First-principles data

crystal & symmetry & system & theory & remark & result \\
\hline
Cu$_2$ZnGeSe$_3$Te & Amm2 & - & GGA-PBEsol & - & enthalpy of formation -0.27 eV atom⁻¹ \\
(110) Pd$_7$Al$_3$ surface & C2/m & d$_{slab}$ = 15.4 Å & r²SCAN+D3(BJ) & doubtful: it includes the strain energy of another functional's geometry & surface energy per unit area 2.21 J/m2 \\
Ag2Cu3F8 & C2/m & (110) surface, 10.2 Å film & r²SCAN+rVV10 & doubtful: it includes the strain energy of another functional's geometry & surface energy per unit area 0.38 J/m2 \\
ordered GaAs$_{0.8}$Sb$_{0.2}$ & I$\bar{4}$ & Pb$_{Ga}$ (next to 4 As), 1-in-20 replacement & HSE & - & theoretical widest band gap in the vicinity of the Fermi level 0.701 eV; theoretical ε(lowest unoccupied) − ε(highest occupied) 0.000 eV \\
RbAgF$_2$ & R$\bar{3}$m & - & HSEsol+SOC & - & average electron effective mass 0.96 m_0 \\
(11$\bar{2}$0) SrRuFeO$_6$ surface & P312 & d$_{slab}$ = 10.1 Å & GGA-PBEsol & doubtful: the cell isn't fully relaxed & largest atomic spin magnetic moment 2.299 μB \\
TiRuO$_3$ & R$\bar{3}$ & neutral V$_{Ru}$, 40-atom simulation cell & HSE & - & theoretical widest band gap in the vicinity of the Fermi level 0.843 eV; theoretical ε(lowest unoccupied) − ε(highest occupied) 0.129 eV; net spin magnetic moment per cell 2 μB; largest atomic spin magnetic moment 0.365 μB \\
Rb$_2$PdP$_2$ & Cmcm & - & HSE & - & theoretical band gap 1.89 eV \\
(110) YScRuAg surface & P4mm & d$_{slab}$ = 7.0 Å & r²SCAN & - & workfunction 3.65 eV \\
SnHfS$_3$ & Pnma & - & GGA-PBEsol & - & hole effective mass (harmonic mean over directions) 0.572 m_0 \\
PdGaAl & I4mm & (100) surface, 10.0 Å film & HSE & - & workfunction 4.41 eV \\
(0001) FeRh$_4$Si$_2$ surface & R$\bar{3}$m & d$_{slab}$ = 13.3 Å & GGA-PBEsol & - & workfunction 4.44 eV \\
ScPdP & Pnma & - & BLYP & doubtful: it includes the strain energy of another functional's geometry & enthalpy of formation -1.11 eV atom⁻¹ \\
ThOHCl & R-3m & sheet, 3 layers & LDA & - & CBM depth below vacuum 4.19 eV \\
FeSn$_2$ & Fmmm & Ca$_{Sn}$ (site 1 of 2), 1-in-24 replacement & r²SCAN & - & lattice parameter along the a axis 5.329 Å; b 9.293 Å; c 9.434 Å; mean distance between the dopant and its 15 nearest neighbours 3.246 Å; change in average atomic volume 1.199 % \\
ZrMo$_2$N$_3$ & P6$_3$/mcm & Ru$_{Mo}$, 1-in-12 replacement & mBEEF & - & D(E) averaged from about 0.4 eV below to about 0.4 eV above E$_F$ 0.457 states/eV per atom \\
(100) LaZr$_2$Ir$_2$ surface & I4/mmm & d$_{slab}$ = 4.5 Å & r²SCAN & - & workfunction 3.25 eV \\
Hf3Mn2Pd & P4/mmm & (110) surface, 4.5 Å film & r²SCAN+rVV10 & - & net spin moment 0.74 Bohr magnetons per atom \\
NbS & P$\bar{3}$m1 & Ti$_{Nb}$, 1-in-18 replacement & r²SCAN & - & lattice parameter along the a axis 3.297 Å; c 6.618 Å; mean distance between the dopant and its 6 nearest neighbours 2.479 Å; change in average atomic volume -0.185 % \\
In2Ga2Se3Te & Pm & sheet, 1 layer & vdW-DF2 & doubtful & CBM depth below vacuum 5.39 eV \\
pyroxene-type BiGaO$_3$ & - & As$_{Ga}$, 12.5% As doping & SCAN+rVV10 & - & theoretical widest band gap in the vicinity of the Fermi level 1.267 eV; theoretical ε(lowest unoccupied) − ε(highest occupied) 1.267 eV \\
AuBi & - & (10-10) film, about 12 Å thick, with Pb for the outermost Bi & BEEF-vdW & - & workfunction 4.01 eV \\
Ir$_2$Cu$_3$Al$_5$ & C2/m & - & LDA & - & D(E) averaged from about 0.4 eV below to about 0.4 eV above E$_F$ 0.307 states/eV per atom \\
Pd$_3$Pt$_2$NiGe$_3$ & Pm & Si$_{Pt}$ (4-fold site), 1-in-8 replacement & HSE & - & D(E) averaged from about 0.4 eV below to about 0.4 eV above E$_F$ 0.196 states/eV per atom \\
(11$\bar{2}$0) Zr$_3$NbGa$_2$C$_2$ surface & P3m1 & d$_{slab}$ = 4.9 Å & r²SCAN & - & mean nearest-neighbour distance 2.288 Å; slab thickness between the outermost nuclei 3.327 Å; min. internuclear distance 2.059 Å \\
(110) MgNbZn$_2$ surface & P4/mmm & d$_{slab}$ = 8.3 Å & r²SCAN+rVV10 & - & workfunction 4.05 eV \\
TaSn$_3$S$_4$Se$_4$ & P2/m & neutral V$_{S}$ (next to 3 Sn), 24-atom simulation cell & HSE06+D3(BJ) & - & D(E) averaged from about 0.4 eV below to about 0.4 eV above E$_F$ 0.223 states/eV per atom \\
beta-Nb$_2$C & - & - & rVV10 & - & D(E) averaged from about 0.4 eV below to about 0.4 eV above E$_F$ 0.492 states/eV per atom \\
NbCr$_6$Sn$_3$Ge$_3$ & P3m1 & - & MACE-MPA-0 (machine-learned potential) & - & cell volume per atom 15.4 Å³/atom \\
TiIrZn2 & F-43m & (110) surface, 6.5 Å film & HSE & doubtful: the cell's symmetry or starting geometry may have kept it from a lower structure & workfunction 4.51 eV \\
Cu$_2$ZnGeSTe$_3$ & Cm & Hg$_{Zn}$, 1-in-4 replacement & HSE12s & - & D(E) averaged from about 0.4 eV below to about 0.4 eV above E$_F$ 0.019 states/eV per atom \\
U3Si & I4/mcm & (101) surface, 9.7 Å film & HSE03 & - & D(E) averaged from about 0.2 eV below to about 0.2 eV above E$_F$ 1.458 states/eV per atom \\